DFT results

With r²SCAN, we obtain for the 13 O atoms (those within 4 Å of the defect) at an O vacancy (charge 0; the missing O was bonded to 2 Ga and 1 Zn; nearest metals Ga at 1.5 Å, Ga at 1.6 Å, Zn at 2.4 Å, Zn at 3.1 Å and Ga at 3.2 Å) in amorphous Ga-Zn oxide (Ga:Zn = 2:1) (remark: not checked against measurements; a learned potential made the glass) an average initial-state O 1s core-level binding energy shift relative to the same atoms in the defect-free structure of -0.01 eV.